We ran optB86b-vdW on CdGa₂Te₄ (R3̄m) and found that its computed energy gap is 0.00 eV.
When CsLaTe₂O₈ (P3̄m1) is calculated with PBE0, the computed energy gap is 5.57 eV.